Simulation summary

Task: estimate the harmonic transition-state theory on RPBE//rev-vdW-DF2 result for the conversion of H$_2$O* + O* to 2 OH* on the Al-terminated Al$_3$Ta(110) slab.
Answer: lg(k$_f$/s⁻¹) at 200 °C, site-normalised, unit coverages 9.9, lg(k$_f$/s⁻¹) at 300 °C, site-normalised, unit coverages 10.2, lg(k$_f$/s⁻¹) at 400 °C, site-normalised, unit coverages 10.5 and common logarithm of the rate constant of the back reaction in s⁻¹ per site, at 300 °C and unit coverages 3.4

Q: What does scalar-relativistic r2SCAN give for an isolated pair of neutral O and Tc atoms (lowest electronic state found, the interaction energy over the bare nuclei's repulsion) (remark: not checked against measurements)?
A: The interatomic screening function at 0.15 Å separation is 0.341, the interatomic screening function at 0.2 Å separation is 0.267, the interatomic screening function at 0.25 Å separation is 0.209, the interatomic screening function at 0.3 Å separation is 0.163, the interatomic screening function at 0.35 Å separation is 0.129 and the interatomic screening function at 0.4 Å separation is 0.104.

Q: What does r2SCAN give for the bcc tungsten (441)/(225) grain boundary (Σ3, asymmetric tilt about [1$\bar{1}$0]) (remark: this method missed its lab check)?
A: The interfacial energy of the grain boundary is 2.372 J/m² and the excess volume per unit area is 0.29 Å.

Task: estimate the RPBE + transition-state theory with r2SCAN vibrations result for Si_Ir-V_Ir pair in IrSi (Pnma) (remark: the same calculation in r2SCAN missed its lab check on diffusion in compounds; the perfect crystal would probably distort at 0 K; a lower path may exist; the crystal distorts easily, so it may depend on the cell).
Answer: base-10 logarithm of the c-axis defect diffusivity in cm²/s at 300 °C -26.3

Task: estimate the PBE0-D3(BJ)//ωB97X-D3(BJ) result for gaseous W(NH2O)(OH)Cl2 (remark: the singlet is spin-contaminated, so the true gap may be twice this; strong spin-orbit coupling is left out).
Answer: S–T gap (E$_{singlet}$ − E$_{triplet}$) 31.3 kJ mol⁻¹

Task: estimate the r2SCAN result for H_i at the As-terminated core of the 90° Shockley partial in GaAs (F$\bar{4}$3m) (Burgers vector 1/6⟨112⟩, line along ⟨110⟩, glide plane (111), core structure: glide set, with the double-period reconstruction, one defect per 16.0 Å of line).
Answer: shortest interatomic distance to H at the core in charge state -1 1.52 Å, Löwdin atomic charge of H at the dislocation core (defect charge state -1) -0.01 e, distance from the dislocation core center to the most stable site, q = -1 1.8 Å and Voronoi excess volume, before segregation, of its most favourable core site at charge -1 2.4 %

Q: What does PBEsol give for a pseudomorphic rhodium film two atomic layers thick on (111)-oriented iridium (remark: the added element's arrangement is assumed)?
A: The Rh d-band center relative to E$_F$, topmost layer is -1.76 eV.

Task: estimate the B2GP-PLYP-D3(BJ)//ωB97X-D3(BJ) result for gaseous GeOI2 (name: diiodooxogermanium) (remark: not checked against measurements; probably a little low, as the bonds to iodine come out too short).
Answer: electron affinity (vertical) 1.42 eV and VDE of the anion 3.33 eV

Task: estimate the r2SCAN+rVV10 result for a 4-layer stack of BN in Ab Bc Ca Bc stacking (stacking notation starts at the bottom, capitals mark anions) (remark: not checked against measurements).
Answer: interlayer binding energy per unit area per interface 21.24 meV/Å²

Task: estimate the r2SCAN+rVV10 result for the reaction Si-C + NH3 → Si-NH2 + H-C of one molecule with one Si-C bond in amorphous SiCN:H dielectric whose H atomic fraction is 21% (represented by Si$_{46}$N$_{32}$C$_{26}$H$_{28}$) (one bond chosen as representative, 1.88 Å long, coordination 2 N + 2 C at the attacked Si and 1 H + 3 Si at the leaving C, angles to the bond at that C 109°, 114°, 116°) (remark: barely checked against measurements; the glass is a bond-switching model; this glass's gap and easiest reactions may be those of defects; probably about 0.2 eV too low, to judge by coupled cluster on molecules).
Answer: energy of the activated complex relative to the free gas and the bare glass 1.05 eV and E$_a$ (from the molecule's lowest state next to the bond) 1.69 eV

Task: estimate the r2SCAN+rVV10 result for one Mn atom on free-standing monolayer 1T-ZrS2 with two S vacancies, one in each face and as close as they can be (remark: this method missed its lab check; includes a lasting relaxation of the sheet; the empty opening is metastable).
Answer: E$_{ads}$ at the most favorable site, referenced to the isolated atom, positive for binding 2.93 eV, transition-state energy for penetration relative to the free atom -1.28 eV, formation energy at the most stable site, referenced to bulk Mn 0.53 eV, energy of the penetration transition state referenced to bulk Mn 2.18 eV, energy of the lowest-energy site referenced to the adatom on the pristine sheet -0.12 eV and relative energy of the pass-through transition state (zero: adatom on pristine sheet) 1.53 eV

Q: What does r2SCAN give for the Au$_\text{i}$ defect in cubic diamond (C) (remark: the guest may have taken a host atom's site)?
A: The QTAIM charge of the Au atom with the defect in the +2 charge state is 0.63 e.

Task: estimate the PBE0-D3(BJ)//ωB97X-D3(BJ) result for the gas-phase ion-pair formation e⁻ + La(SiH3)3 → La(SiH3)2⁺ (rearranged) + SiH3⁻ + e⁻ (remark: not checked against measurements).
Answer: reaction threshold energy from thermochemistry at 0 K 6.25 eV

Q: What does PBE0-D3(BJ)//ωB97X-D3(BJ) give for the gas-phase dissociation Si(OH)3(OEt) → Si(OH)3 + OEt (remark: not checked against measurements; a structure keeps a stray imaginary mode)?
A: The bond cleavage energy at 0 K is 4.98 eV.

Q: What does r2SCAN+rVV10 give for SiF$_4$ adsorption complex on hydroxylated m-HfO$_2$($\bar{1}$11) (2.3 terminal OH/nm², 2.3 bridging OH/nm², 2.3 H$_2$O/nm²) (molecular adsorbate, areal density 0.76 nm⁻²) (remark: a bond of the surface opens)?
A: The closest bonding distance of adsorbate F to surface Hf is 2.18 Å, the closest bonding distance of adsorbate Si to surface O is 1.80 Å, the shortest hydrogen bond donated by surface O-H groups, H···F distance is 1.75 Å and the largest change in silicon-fluorine bond length on adsorption is 0.232 Å.

Q: What does PBEsol give for P on Si's site next to a vacancy of Si in MnP-type NiSi (Pnma) (in the lowest form on its migration path) (remark: a rival form or path lies close; not checked against measurements)?
A: The algebraically smallest eigenvalue of P$_{ij}$, the elastic dipole tensor (positive if the crystal expands) is -9.3 eV, the middle principal value of the elastic dipole tensor P$_{ij}$ (positive = expands the crystal) is -7.2 eV and the largest eigenvalue of the defect force-dipole tensor (positive when the defect expands the lattice) is -3.5 eV.

Task: estimate the r2SCAN result for monoclinic (P21/c) Hf0.5Zr0.5O2 with Y on 6.25% of the cation sites and compensating vacancies on 1.56% of the O sites (clamped to the polar phase's (111) plane at 0% biaxial strain, in its own lowest orientation, one quasi-random Hf15Zr15Y2O63 cell) (remark: not checked against measurements; the monoclinic phase is strongly distorted).
Answer: shortest edge length of the pseudo-cubic unit cell 5.108 Å, length of the middle pseudocubic axis 5.205 Å and length of the longest pseudocubic cell edge 5.409 Å

Task: estimate the HSE06-D3//r2SCAN+rVV10 result for dicobalt hexacarbonyl tert-butylacetylene adsorbed on bare AlN(10-10) (coverage 0.59 per nm², reacted: 2 of its C on 1 N, 4 of its O on 1 Al, 1 of its Co on 1 Al, rearranged, and in the adsorbate 1 C-C and 1 Co-C bonds formed) (remark: not checked against measurements; other products may be lower).
Answer: energy of reactive adsorption from the gas phase, negative for exothermic adsorption -6.82 eV

Task: estimate the PBE0-D3(BJ)//ωB97X-D3(BJ) result for the gas-phase dissociative ionization e⁻ + SiMe2Br → SiMeBr + CH3⁺ + 2 e⁻ (remark: not checked against measurements).
Answer: reaction threshold energy from thermochemistry at 0 K 12.52 eV

Task: estimate the r2SCAN result for the asymmetric 61.9° grain boundary (1 -5 5)/(-7 -1 1) (Σ17) in fcc Rh (remark: not checked against measurements).
Answer: interfacial energy of the grain boundary 1.07 J/m²

Q: What does RPBE//rev-vdW-DF2 give for Ru(EtCp)(dmpd) adsorbed on Ru(0001) precovered with 0.6 (EtCp) per nm² (1.59 nm² cell, dmpd: 2,4-dimethylpentadienyl) (remark: the same calculation in rev-vdW-DF2 missed its lab check on clean surfaces)?
A: The adsorbate binding energy (negative = attractive) is 0.65 eV and the E$_{ads}$ − E$_{ads}$(clean surface), positive if weaker is 0.03 eV.

Q: What does r2SCAN+rVV10 give for antipolar orthorhombic (Pbca) Hf$_{0.5}$Zr$_{0.5}$O$_2$ doped with 18.8 cat.% Sb, charge-compensated by oxygen vacancies on 4.69% of the O sites (0 GPa, Hf$_{13}$Zr$_{13}$Sb$_6$O$_{61}$ quasirandom supercell, single configuration) (remark: the antipolar phase is strongly distorted)?
A: The mean Bader charge on Sb atoms is 1.99 e, the mean Bader charge on Hf atoms is 2.72 e, the mean Bader charge on Zr atoms is 2.68 e and the mean Bader charge on O atoms is -1.35 e.

Q: What does r2SCAN + SOC give for Sr$_3$Al$_2$Ge$_2$ (Immm) (r2SCAN-relaxed structure, a < b < c)?
A: The G/A (ballistic) across (111) is 0.220 ×10¹⁵ S/m².

Q: What does HSE06 give for the (H$_\text{i}$ + H$_\text{i}$) complex in CuAu-I ordered InGaAs$_2$ (alloy with ordered site occupancies, energetically preferred defect structure taken separately for each charge) (remark: not checked against measurements)?
A: The change in defect formation energy at -1.5% volumetric strain under hydrostatic deformation, charge state 0 is 36 meV, the change in defect formation energy at +1.5% volumetric strain under hydrostatic deformation, charge state 0 is -35 meV, the ΔE$_{form}$ (-2% biaxial strain, (001) plane, q = 0) is 47 meV, the ΔE$_{form}$ (+2% biaxial strain, (001) plane, q = 0) is -41 meV, the strain-induced change in defect formation energy relative to the unstrained cell, -1% strain under uniaxial stress along [100] of the tetragonal cell, charge 0 is 11 meV and the strain-induced change in defect formation energy relative to the unstrained cell, +1% strain under uniaxial stress along [100] of the tetragonal cell, charge 0 is -11 meV.